SCAN run on Br1 F3 K4 in Pmmm (remark: doubtful: it includes the strain energy of another functional's geometry) finished: formation energy per atom = -2.60 eV per atom
SCAN run on TaMn2Ga in P4/mmm finished: formation energy per atom = -0.17 eV per atom